Calculated properties

- the reaction SiBrI2* → SiI2* + Br* on Si-terminated NbSi2(10-12): r²SCAN+rVV10//rev-vdW-DF2 (remark: the same calculation in rev-vdW-DF2 missed its lab check) reaction barrier measured from the adsorbed reactant 0.27 eV
- *CH3C(CH2)CH3 → *CH3C(CH)CH3 + *H over Ru(0001): optB88-vdW//rev-vdW-DF2 (remark: the same calculation in rev-vdW-DF2 missed its lab check) reaction barrier measured from the adsorbed reactant 0.30 eV, energy of the activated complex relative to the reactant in the gas phase -1.05 eV
- the reaction SiH2I2* → SiH2I* + I* on Si-terminated PtSi(011) (axes b < a < c) precovered with 3.8 CH2CHCH2 per nm², 1.58 nm² cell: optB88-vdW//rev-vdW-DF2 (remark: the same calculation in rev-vdW-DF2 missed its lab check on clean surfaces' barriers; the barrier may be too high, as the path starts above the reactants' lowest state) reaction barrier measured from the adsorbed reactant 0.84 eV, reverse activation barrier from the separately adsorbed products 1.87 eV, energy of the activated complex relative to the reactant in the gas phase 0.14 eV
- splitting of CH3N(C)CHC* into CH3NC* + CHC* on the mixed aluminum/cobalt-terminated CoAl(110) surface: r²SCAN+rVV10//rev-vdW-DF2 (remark: the same calculation in rev-vdW-DF2 missed its lab check; the energy of spin polarization is rev-vdW-DF2's; the program warned about an electronic state; a much lower path may exist; the slab's lower magnetic state isn't used) reaction barrier measured from the adsorbed reactant 1.35 eV
- dissociation of SiClOC(CH3)(CHC(CH3)(O))* into acac* and SiCl* on Si-terminated IrSi(011) (b < a < c setting), acac: acetylacetonate: optB88-vdW//rev-vdW-DF2 (remark: the same calculation in rev-vdW-DF2 missed its lab check) reaction barrier measured from the adsorbed reactant 1.20 eV
- *SiH2F2 → *SiHF2 + *H over W(110): RPBE//rev-vdW-DF2 (remark: it probably has a faster way to split) reaction barrier measured from the adsorbed reactant 0.14 eV, energy of the activated complex relative to the reactant in the gas phase -1.55 eV
- the reaction HN(CH3)2* → N(CH3)2* + H* on Al/Ir-terminated IrAl(110): r²SCAN+rVV10//rev-vdW-DF2 (remark: the same calculation in rev-vdW-DF2 missed its lab check) reaction barrier measured from the adsorbed reactant 1.02 eV, energy of the activated complex relative to the reactant in the gas phase -0.27 eV
- reaction MoO2(acac)2* → MoO2(acac)* + acac* on Mo(321), acac: acetylacetonate: RPBE//rev-vdW-DF2 (remark: the barrier may be far too high, as the path may not begin at the reactant's lowest pose; the saddle is mainly another motion than the bond's breaking) reaction barrier measured from the adsorbed reactant 1.09 eV, energy of the activated complex relative to the reactant in the gas phase -2.19 eV
- the reaction CNH2* → NH2* + C* on Rh(111) precovered with 4.0 C per nm², 1.01 nm² cell: optB88-vdW//rev-vdW-DF2 (remark: the same calculation in rev-vdW-DF2 missed its lab check on clean surfaces' barriers; the layer rearranges into a higher form than its reference, and a lower one may exist) reaction barrier measured from the adsorbed reactant 1.96 eV, reverse activation barrier from the separately adsorbed products 1.04 eV, ΔΔE_TS (covered − clean, each vs. gas phase) 0.37 eV
- reaction cyclo[C(CH2CH3)(Si)CHCHCHCH]* → (EtCp)* + Si* on Ni/Si-terminated NiSi(111): rev-vdW-DF2 (remark: this method missed its lab check) reaction barrier measured from the adsorbed reactant 0.33 eV
- reaction cyclo[CH2CH2CHCHCH]* → CpH* + H* on Al-terminated θ-CuAl2(001): optB88-vdW//rev-vdW-DF2 (remark: the same calculation in rev-vdW-DF2 missed its lab check) reaction barrier measured from the adsorbed reactant 1.11 eV
- reaction cyclo[C(CH3)N(CH3)SiHN(CH3)]* → SiHN(C(CH3)(NCH3))(CH3)* on Ir(111): rev-vdW-DF2 (remark: this method missed its lab check) reaction barrier measured from the adsorbed reactant 0.82 eV
- reaction MoCpN* → Mo(Cp)* + N* on Mo/N-terminated β-Mo2N(001): rev-vdW-DF2 (remark: this method missed its lab check) reaction barrier measured from the adsorbed reactant 0.58 eV
- reaction Ti(N(CH3)2)3(Cp)* → Ti(cyclo[CCHCHCHCH])(N(CH3)2)3* + H* on Al-terminated Al3Ti(110): r²SCAN+rVV10//rev-vdW-DF2 (remark: the same calculation in rev-vdW-DF2 missed its lab check) reaction barrier measured from the adsorbed reactant 1.11 eV, energy of the activated complex relative to the reactant in the gas phase -0.09 eV
- elementary step Ta(CH2)* → Ta* + CH2* on the Si-terminated TaSi2(10-12) slab: rev-vdW-DF2 (remark: this method missed its lab check; the barrier may be too low, as DFT didn't follow the whole path) reaction barrier measured from the adsorbed reactant 1.04 eV
- the reaction BO* → B* + O* on Si-terminated tetragonal MoSi2(112): r²SCAN+rVV10//rev-vdW-DF2 (remark: the same calculation in rev-vdW-DF2 missed its lab check; a lower path, on which other bonds change too, may exist) reaction barrier measured from the adsorbed reactant 1.80 eV
- the reaction HBr* → Br* + H* on Si-terminated C54-TiSi2(111) precovered with 8.8 Br per nm², 1.36 nm² cell: rev-vdW-DF2 (remark: this method missed its lab check on clean surfaces' barriers; the surface itself rearranges; an adsorbed state may be short-lived; the layer has a lower arrangement that the search missed; the layer rearranges into a higher form than its reference, and a lower one may exist; the search may have missed a lower arrangement of the layer; may include a further rebuilding of the surface; the layer is metastable) reaction barrier measured from the adsorbed reactant 0.88 eV
- the reaction Al(CH3CH(CH2)CH3)3Br* → Al(CH3CH(CH2)CH3)3* + Br* on Al-terminated Al3Ta(110): optB88-vdW//rev-vdW-DF2 (remark: the same calculation in rev-vdW-DF2 missed its lab check) reaction barrier measured from the adsorbed reactant 0.41 eV
- SiIOC(CH3)(CHC(CH3)(O))(a) fragmentation to acac(a) + SiI(a) on (011)-oriented, Si-terminated RhSi (MnP type, axes chosen so that b < a < c), acac: acetylacetonate: optB88-vdW//rev-vdW-DF2 (remark: the same calculation in rev-vdW-DF2 missed its lab check) reaction barrier measured from the adsorbed reactant 1.38 eV
- elementary step SiHF2* + * → SiHF* + F* on NiSi2(111) with Si termination: optB88-vdW//rev-vdW-DF2 (remark: the same calculation in rev-vdW-DF2 missed its lab check) reaction barrier measured from the adsorbed reactant 0.97 eV
- the reaction cyclo[CH2CH2CH2CHCHCH]* → chd* + H* on Si-terminated Mo5Si3(110), chd: 1,3-cyclohexadiene: r²SCAN+rVV10//rev-vdW-DF2 (remark: the same calculation in rev-vdW-DF2 missed its lab check) reaction barrier measured from the adsorbed reactant 0.58 eV
- the reaction SiHOC(CH3)(CHC(CH3)(O))* → SiOC(CH3)(CHC(CH3)(O))* + H* on Si-terminated CoSi2(111): optB88-vdW//rev-vdW-DF2 (remark: the same calculation in rev-vdW-DF2 missed its lab check) reaction barrier measured from the adsorbed reactant 1.06 eV
- CH2CH(a) → CH2(a) + CH(a) on the nickel (111) surface: RPBE//rev-vdW-DF2 reaction barrier measured from the adsorbed reactant 0.88 eV
- the reaction Al(CH3CH(CH2)CH3)2(Me-amd)* → Al(CH3CH(CH2)CH3)(Me-amd)* + CH3CH(CH2)CH3* on Al/Ni-terminated NiAl(110), Me-amd: N,N'-dimethylacetamidinate: RPBE//rev-vdW-DF2 (remark: the reactant is unbound in this method, so this means little) reaction barrier measured from the adsorbed reactant 0.33 eV
- *Al(CH3)2Cl → *Al(CH3)2 + *Cl over Cu(111): rev-vdW-DF2 (remark: this method missed its lab check) reaction barrier measured from the adsorbed reactant 0.28 eV, energy of the activated complex relative to the reactant in the gas phase -0.74 eV
- splitting of Ti(CH3)Cl* into TiCl* + CH3* on the mixed nitrogen/titanium-terminated TiN(100) surface: RPBE//rev-vdW-DF2 reaction barrier measured from the adsorbed reactant 1.52 eV
- reaction Ta(N(CH3)2)3(NH2)* → Ta(N(CH3)2)2(NH2)* + N(CH3)2* on N-terminated ε-TaN(10-11): RPBE//rev-vdW-DF2 reaction barrier measured from the adsorbed reactant 0.38 eV
- breakdown of surface-bound Al(N(CH3)2)Cl2 into AlCl2 and N(CH3)2 adsorbates on the aluminum-terminated (110) face of γ-phase TiAl: rev-vdW-DF2 (remark: this method missed its lab check) reaction barrier measured from the adsorbed reactant 0.92 eV, energy of the activated complex relative to the reactant in the gas phase -1.53 eV
- *CH2CH → *CH2C + *H over Co(0001): RPBE//rev-vdW-DF2 reaction barrier measured from the adsorbed reactant 0.28 eV